DFT results

We ran transition-state theory on rev-vdW-DF2//r2SCAN+rVV10 on RuO4 adsorbed on a full inhibitor layer of 1,3-dimethylimidazol-2-ylidene (bound by IMe → C5H7N2* + ½ H2; 3.4 per nm²), less one molecule per cell, on TiN(100) (clean surface) (1.78 nm² cell, gas at 10 Pa) (remark: not checked against measurements; its electronic state is in doubt; with estimated vibrations) and found that its log10 θeq of the intact molecule at 250 °C, neglecting reactions is 0.0.
When bis(2,4-dimethylpentadienyl)ruthenium adsorbed on a full inhibitor layer of acetic acid (bound by AcOH + OH* → C2H3O2* + H2O; 3.4 per nm²) on amorphous SiO2 with 4.1 OH per nm² (1.45 nm² cell, gas at 10 Pa) is calculated with transition-state theory on optB88-vdW//r2SCAN+rVV10 (remark: not checked against measurements; one patch of a glass that a learned potential made; the slab has a lower form; with estimated vibrations), the log10 θeq of the intact molecule at 250 °C, neglecting reactions is -6.1.
When tris(acetylacetonato)ruthenium adsorbed on amorphous WO3 with 4.1 OH per nm² (a model of tungsten's native oxide) (1.46 nm² cell, gas at 10 Pa) is calculated with transition-state theory on r2SCAN+rVV10 (remark: not checked against measurements; one patch of a glass that a learned potential made), the log10 θeq of the intact molecule at 250 °C, neglecting reactions is -2.4.
We ran transition-state theory on optB88-vdW//r2SCAN+rVV10 on tetrakis(dimethylamido)hafnium adsorbed on a full inhibitor layer of benzenethiol (bound by PhSH + OH* → C6H5S* + H2O; 4.2 per nm²) on amorphous HfO2 surface bearing 6.7 OH groups per nm² (1.19 nm² cell, gas at 10 Pa) (remark: not checked against measurements; one patch of a glass that a learned potential made; with estimated vibrations) and found that its log10 θeq of the intact molecule at 250 °C, neglecting reactions is -6.4.
We ran transition-state theory on r2SCAN+rVV10 on tetraisopropoxohafnium adsorbed on bare Ru(0001) (1.57 nm² cell, gas at 10 Pa) and found that its log10 θeq of the intact molecule at 250 °C, neglecting reactions is 0.0.
When tetrakis(dimethylamido)hafnium adsorbed on a full inhibitor layer of butylphosphonic acid (bound by BuPO3H2 + OH* → PC4H10O3* + H2O; 4.5 per nm²), less one molecule per cell, on hydroxylated monoclinic ZrO2 (-111) surface with a bridging OH density of 4.5 nm⁻² (1.33 nm² cell, gas at 10 Pa) is calculated with transition-state theory on HSE06-D3(BJ)//r2SCAN+rVV10 (remark: not checked against measurements; the reference layer relaxed to a lower form; with estimated vibrations), the log10 θeq of the intact molecule at 250 °C, neglecting reactions is -7.4.
When butyl(dimethylamino)dimethylsilane adsorbed on amorphous Al2O3 with 7.2 OH per nm² (2.22 nm² cell, gas at 10 Pa) is calculated with transition-state theory on HSE06-D3(BJ)//r2SCAN+rVV10 (remark: not checked against measurements; one patch of a glass that a learned potential made; the slab has a lower form), the log10 θeq of the intact molecule at 250 °C, neglecting reactions is -4.1.
When trichloro(propyl)silane adsorbed on a-Si3N4 with 4.3 NH2/nm² and 4.3 NH/nm² (1.16 nm² cell, gas at 10 Pa) is calculated with transition-state theory on optB88-vdW//r2SCAN+rVV10 (remark: not checked against measurements; one patch of a glass that a learned potential made; the slab has a lower form), the log10 θeq of the intact molecule at 250 °C, neglecting reactions is -6.4.